First-principles data

surface reaction CH₂C(N)N_ads → CH₂CN_ads + N_ads on NiSi(111), Ni/Si termination / rev-vdW-DF2 (remark: not checked against measurements) / surface reaction energy ΔE, each adsorbate in its own cell 0.01 eV
*AlCl₂ + *NiCl₂ → *AlCl₃ + *NiCl on the mixed Al/Ni-terminated NiAl(110) surface / optB88-vdW//rev-vdW-DF2 (remark: this method puts whole depositions too far uphill) / surface reaction energy ΔE, each adsorbate in its own cell -0.18 eV
the reaction CH3C(CH)N* → CH3CN* + CH* on W(110) / r²SCAN+rVV10//rev-vdW-DF2 (remark: not checked against measurements) / surface reaction energy ΔE, each adsorbate in its own cell -1.23 eV
CH₃I(ads) → CH₃(ads) + I(ads) on Si-terminated NiSi₂(111) / r²SCAN+rVV10//rev-vdW-DF2 (remark: not checked against measurements) / surface reaction energy ΔE, each adsorbate in its own cell -2.18 eV
native-oxide model for ruthenium consisting of a disordered RuO₂ layer on Ru(0001) with 3.8 OH per square nanometre, reaction Hacac → C5H7O2* + H* (by C-H scission; Hacac = acetylacetone (enol)), supercell area of 1.57 nm² / optB88-vdW//r²SCAN+rVV10 (remark: not checked against measurements; its electronic state is in doubt; one patch of a glass that a learned potential made) / reaction energy from the separated reactants to the adsorbed products -0.94 eV
glassy Si₃N₄, reaction Si-N + HCl → Si-Cl + H-N of one molecule with one Si-N bond, local geometry of one bond selected for a low transition state: length 1.77 Å, Si–N–Si angles involving it 108° and 123°, 4 N nearest neighbours at the attacked Si, 3 Si at the leaving N / rev-vdW-DF2 on r²SCAN+rVV10 geometries (remark: the same calculation in r2SCAN+rVV10 missed its lab check on reaction energies; a learned potential made the glass; the molecule splits at another bond first; the attacked bond doesn't fully break) / ΔrE relative to the infinitely separated molecule and glass, negative if exoergic 1.40 eV
otherwise clean Si₀.₅Ge₀.₅(001)-2×1 with its in-plane lattice constant fixed to that of Si (strain −2.0%), reaction SiCl2* → SiCl* + Cl* (decomposition of an adsorbed fragment; the group's Cl moves to a surface Si atom that is two bonds from its site) bridging the two atoms of one dimer (Si and Si), surface supercell of 2.36 nm² / rev-vdW-DF2//r²SCAN+rVV10 (remark: not checked against measurements; one random arrangement of the alloy) / reaction energy (ΔE_rxn) -0.14 eV / ΔE_rxn, product at the best site found -0.21 eV
amorphous SiO2 with 4.1 Si-CH3 per nm², etch step (*O)3Si(CH3) + H2O(g) → (*O)3Si(OH) + CH4(g) (H2O replacing CH3), at the Si that starts bonded to O at 1.62, O at 1.64, O at 1.67 and C at 1.85 Å, whose 1.85 Å bond breaks, 1.45 nm² cell / HSE06-D3(BJ)//r²SCAN+rVV10 with a ωB97M-V cluster correction (remark: not checked against measurements; may include the release of crowding strain; one patch of a glass that a learned potential made; one site of one small amorphous model) / net energy change from isolated reactants to isolated products -1.18 eV / reaction energy before product desorption (relative to isolated reactants) -1.42 eV / desorption energy of the gas-phase product 0.24 eV
amorphous HfO₂ film surface with an areal OH density of 6.7/nm², reaction ZrCp(NMe2)3 → Zr(C5H5)(NMe2)2* + NMe2* (ZrCp(NMe2)3 = (cyclopentadienyl)tris(dimethylamido)zirconium), supercell area of 1.19 nm² / r²SCAN+rVV10 (remark: not checked against measurements; one patch of a glass that a learned potential made) / reaction energy from the separated reactants to the adsorbed products -0.51 eV
surface reaction CH₃CH₂CH₂CH_ads → CH₃CH₂CH₂C_ads + H_ads on IrAl(110), Al/Ir termination / r²SCAN+rVV10//rev-vdW-DF2 (remark: not checked against measurements) / surface reaction energy ΔE, each adsorbate in its own cell -0.57 eV
H-covered Si(111) with one adatom bound to each topmost Si, etch step (*Si)3Si• + SF4(g) → (*Si)3SiF + SF3(g) (the dangling bond taking F from SF4), in-plane cell area of 1.15 nm² / HSE06-D3(BJ)//r²SCAN+rVV10 (remark: not checked against measurements; its electronic state is in doubt) / reaction energy before product desorption (relative to isolated reactants) -1.86 eV
splitting of surface-bound SiI₂OC(CH₃)(CHC(CH₃)(O)) into surface-bound acac and SiI₂ fragments on the RhSi(011) slab terminated by silicon (structure type MnP, cell edges b < a < c), acac: acetylacetonate / optB88-vdW//rev-vdW-DF2 (remark: not checked against measurements) / surface reaction energy ΔE, each adsorbate in its own cell 0.51 eV
the reaction SiF2* → SiF* + F* on Si-terminated tetragonal WSi2(112) / RPBE//rev-vdW-DF2 (remark: not checked against measurements; the surface itself rearranges) / surface reaction energy ΔE, each adsorbate in its own cell -0.16 eV
amorphous InGaZnO₄ film surface with an areal OH density of 6.9/nm², reaction HfCl4 → HfCl4* (between the inhibitors) at a full inhibitor layer of (dimethylamino)trimethylsilane (bound by SiMe3(NMe2) + H* → SiC3H9* + C2H7N; 3.4 per nm²), less one molecule per cell,, supercell area of 1.16 nm² / HSE06-D3(BJ)//r²SCAN+rVV10 (remark: not checked against measurements; one patch of a glass that a learned potential made; the slab has a lower form) / reaction energy from the separated reactants to the adsorbed products -2.40 eV
ZrO₂(1̄11) (monoclinic, fluorinated surface, 18.0 F/nm²), ligand transfer F* + Si(CH3)4 → CH3* + SiF(CH3)3, which hands CH3 to a top Zr atom (originally bonded to 5 F and 3 O), cell area 1.33 nm² / ωB97M-V//r²SCAN+rVV10 (remark: not checked against measurements; other bonds change too; the starting site has a lower form; the surface is metastable, as it has a lower form) / ΔE from separated reactants to adsorbed products, prior to desorption 0.04 eV
SiCO glass without hydrogen (carbon content 9 at.%, represented by Si₄₂C₁₀O₆₄), reaction Si-C + NH3 → Si-NH2 + H-C of one molecule with one Si-C bond, one typical bond, r(Si–C) = 1.89 Å, CN(attacked Si) = 3 O + 1 C, CN(leaving C) = 4 Si, θ at C = 107°, 114°, 117° relative to the bond / r²SCAN+rVV10 (remark: this method missed its lab check on reaction energies; the glass is a bond-switching model) / ΔrE relative to the infinitely separated molecule and glass, negative if exoergic 1.63 eV
the reaction Mo(cyclo[CCHCHCHCH])(Cp)* → Mo(Cp)* + cyclo[CCHCHCHCH]* on Mo(111) / optB88-vdW//rev-vdW-DF2 (remark: this method puts whole depositions too far uphill) / surface reaction energy ΔE, each adsorbate in its own cell -0.54 eV
ring opening of adsorbed cyclo[C(CHC)CCCHCH] to CCHCHC(C)CHC* on Rh(211) / optB88-vdW//rev-vdW-DF2 (remark: not checked against measurements) / surface reaction energy ΔE, each adsorbate in its own cell -0.39 eV
the reaction SiCl2OH* → SiCl2* + OH* on Ru/Si-terminated CsCl-type RuSi(110) / RPBE//rev-vdW-DF2 (remark: not checked against measurements) / surface reaction energy ΔE, each adsorbate in its own cell 0.65 eV
reaction Ta(CH3)* + H* → Ta* + CH4* on N-terminated ε-TaN(10-11) / RPBE//rev-vdW-DF2 (remark: this method puts whole depositions too far uphill) / surface reaction energy ΔE, each adsorbate in its own cell 1.35 eV
reaction Ru(tmm)(CO)3* + O* → Ru(CH2C(CH)CH2)(CO)3* + OH* on Ru(10-11), tmm: trimethylenemethane / RPBE//rev-vdW-DF2 (remark: this method puts whole depositions too far uphill) / surface reaction energy ΔE, each adsorbate in its own cell -0.08 eV
surface reaction CH₃CH₂CH₂_ads → CH₃CHCH₂_ads + H_ads on Al₃Sc(111), Al/Sc termination / rev-vdW-DF2 (remark: not checked against measurements) / surface reaction energy ΔE, each adsorbate in its own cell 0.06 eV
the reaction TiCl* → Ti* + Cl* on Si-terminated C54-TiSi2(111) precovered with 8.8 Si per nm², 1.36 nm² cell / RPBE//rev-vdW-DF2 (remark: this method puts whole depositions too far uphill) / surface reaction energy ΔE, each adsorbate in its own cell 0.84 eV
a-Si:H with 10 at.% H (H₁₂Si₁₀₈ model), reaction Si-Si + H2O → Si-OH + H-Si of one molecule with one Si-Si bond, mean value for 3 representative bonds / PBE0-D3(BJ) on r²SCAN+rVV10 geometries (remark: the same calculation in r2SCAN+rVV10 missed its lab check on reaction energies; a learned potential made the glass; some cells of the glass have a lower form; many such bonds gave no path) / ΔrE relative to the infinitely separated molecule and glass, negative if exoergic 0.76 eV